DFT results

| formula | system | theory | CBM effective mass [m_0] |
|---|---|---|---|
| ordered GaSe₀.₂₅S₀.₇₅ | atomically thin sheet, uniaxial strain εyy = +0.8%, y in-plane and ⊥ shortest lattice vector | PBEsol | 0.20 |